## ZrHfGeN (R3m)
RPBE results
DOS near EF (about ±0.2 eV): 0.406 states/eV per atom
mean Fermi velocity ⟨vF⟩: 6.151 10⁵ m/s

## Ni7PtCo2Fe2 (Pmm2, #25), biaxially strained by +4.5% in the (001) plane
PBE results
first-shell Co bond distance (max.): 2.659 Å
(001) out-of-plane strain: -5.806 %

## NaCl-type CaTe, uniaxial [001] strain of +2%, laterally clamped
PET-MAD-S 1.6 (machine-learned potential) results
E(ε) − E(0): 3.372 meV/atom
uniaxial stress (tension positive): 1.588 GPa

## RuCoNiSi6 (I4mm), at 4.5 GPa
r2SCAN results
change in cell volume: -2.248 %

## ZrSi3O8 (P3), +0.8% uniaxial strain along [0001]
PBE results
E(ε) − E(0): 0.463 meV/atom
uniaxial stress (tension positive): 1.059 GPa

## AuCuSn2 (P-3m1)
revPBE+D3(BJ) results
DOS near EF (about ±0.2 eV): 0.319 states/eV per atom
mean Fermi velocity ⟨vF⟩: 11.32 10⁵ m/s

## GeTe (Ibam, #72)
r2SCAN results
remark: doubtful: it includes the strain energy of another functional's geometry
total energy with respect to the NaCl-type structure: 79.21 meV/atom

## Cu
PET-OMat-S (machine-learned potential) results
bulk elastic modulus: 145 GPa
experiment: bulk modulus 140 GPa (cold-drawn)

## NiPd3Ge4 (Pm, #6), 5 GPa
PBEsol results
a: 5.572 Å
b-axis length: 3.504 Å
c lattice constant: 6.029 Å
mass density: 9.429 g/cm³
avg. NN distance rNN: 2.418 Å
minimum first-shell distance around Ge: 2.388 Å

## TiSiO4 (Cmmm, #65), uniaxial strain ∥ [001]: +1.5%
GW (G0W0@PBE) results
calculated energy gap: 2.87 eV

## GeBiGa3Te7 (P3m1, #156), under biaxial strain of +1.5% in the (0001) plane, other dimensions fixed
rVV10 results
remark: doubtful: the average over energy may be far from the value at the Fermi level itself, and can even change the other way
DOS near EF (about ±0.4 eV): 0.478 states/eV per atom

## CrAgTe2 (R3m, #160), under biaxial strain of +3% in the (0001) plane, other dimensions fixed
revPBE+U results
net magnetic moment μ: 0.75 Bohr magnetons per atom

## rock-salt CdS (Fm-3m, #225)
PBE results
calculated energy gap: 0.24 eV
experiment: CdS (phase not stated): band gap 2.4 eV (bulk macrocrystals)

## GeSi2O6 (C2, #5), uniaxial strain ∥ [001]: +1%
PBE results
a: 8.781 Å
b-axis length: 4.992 Å
c lattice constant: 5.628 Å
mass density: 3.026 g/cm³
avg. NN distance rNN: 1.645 Å
minimum first-shell distance around Ge: 1.755 Å

## TiN, uniaxial strain ∥ [001]: +1.6%
PBEsol results
mass density: 5.461 g/cm³
avg. NN distance rNN: 2.098 Å
minimum first-shell distance around Ti: 2.098 Å
first-shell Ti bond distance (max.): 2.137 Å
average transverse strain: -0.233 %
experiment: unstrained TiN (Fm-3m): density 5.29 g/cm³

## ordered Hf0.5Zr0.5O2 (Pmmn, #59), uniaxial strain ∥ [100]: +0.8%
PBE results
calculated minimum direct band gap: 4.188 eV

## WMo4S10 (Cm)
PET-OMat-S+D3(BJ) (machine-learned potential) results
average volume per atom: 17.5 Å^3/atom

## PdCuAuSn (Pmm2), -1.2% biaxial strain in the (100) plane
PBEsol results
average volume per atom: 15.9 Å^3/atom

## OsLiSi2O6 (Fm-3m, #225)
PBE results
average volume per atom: 11.2 Å^3/atom

## NiPdBaAs2 (I-4m2, #119), biaxially strained by -1% in the (110) plane
MACE-MPA-0 (machine-learned potential) results
E(ε) − E(0): 0.940 meV/atom
mean in-plane stress σ∥ (positive = tensile): -0.694 GPa

## Ni4Co2FeMn (Pmm2, #25), uniaxial strain ∥ [001]: +1%
PBEsol results
net magnetic moment μ: 1.30 Bohr magnetons per atom

## AgBa2O6I (Fm-3m, #225), 12 GPa
PBE+D3(BJ) results
average volume per atom: 14.0 Å^3/atom

## ordered InTe0.5Se0.5 (R3m, #160), biaxially strained by -3% in the (0001) plane
PBE+D3(BJ) results
electron effective mass: 0.08 m_0

## Ca2H2ClBr (P4mm, #99), under biaxial strain of -3% in the (001) plane, other dimensions fixed
PBE+D3(BJ) results
static dielectric constant: 8.2